Q: What does r2SCAN+SOC give for Pd4PtTa2 in C2/m, No. 12?
A: The formation energy is -0.51 eV per atom.